Crystal	Symmetry	Theory	Unscreened intraband plasma energy [eV]	Smallest principal value of unscreened ħω_p [eV]	Quasi-static Q_LSPR (−ε_1/ε_2) at 633 nm	α_s (opaque sample) [%]	Visible transmittance T_vis at a film thickness of 10 nm [%]	Hyperbolic bandwidth [eV]
tetragonal FeIr2Pt intermetallic	#119	r2SCAN	4.19	4.05	0.02	32	9	0.00